rhombohedral In4AlP2Sb3 (R3m, #160) was studied in PET-OMAD-S (machine-learned potential), where its formation energy per atom equals -0.11 eV per atom.

Within hybrid DFT (HSE06), RuRh4Al5 (P4/m) (remark: doubtful: it includes the strain energy of another functional's geometry) is found to have a formation energy per atom of -1.31 eV per atom.

Within mBEEF, tetragonal BeHgGeTe4 (I-4, #82) is found to have a formation energy per atom of -0.22 eV per atom.

trigonal Ag-Ga compound Ag3Ga2 (P-3m1, #164) was studied in RPA@r2SCAN (remark: doubtful: it includes the strain energy of another functional's geometry), where its formation energy per atom equals 0.08 eV per atom.

rhombohedral Ga5N3As2 (R3m, #160) was studied in PET-OMat-S (machine-learned potential), where its formation energy per atom equals -0.13 eV per atom.

Within MACE-MPA-0 (machine-learned potential), trigonal Nb-Ti-Mo compound Nb4Ti2Mo3 (P-3m1, #164) is found to have a formation energy per atom of -0.05 eV per atom.

Within TM, cubic ruthenium aluminum silicide (Ru2AlSi) (Fm-3m, #225) is found to have a formation energy per atom of -0.78 eV per atom.

CdI2-type silicon(IV) sulfide was studied in r2SCAN+D3(BJ), where its formation energy per atom equals -0.72 eV per atom. In the lab, SiS2 (Ibam) shows a formation enthalpy of -250.6 kJ/mol (298 K).

Within hybrid DFT (HSE06), cubic Be4Se3O (P-43m, #215) is found to have a formation energy per atom of -1.14 eV per atom.

Within DFT (LDA), tetragonal barium scandium gold oxide (Ba2ScAuO4) (P4/mmm, #123) is found to have a formation energy per atom of -2.83 eV per atom.

Within DFT (PBEsol), hexagonal Ag-Ti compound AgTi5 (P-6m2, #187) is found to have a formation energy per atom of 0.03 eV per atom.

Within hybrid DFT (HSE06), Ru2CuAl3 (Cmmm) (remark: doubtful: it includes the strain energy of another functional's geometry) is found to have a formation energy per atom of -0.77 eV per atom.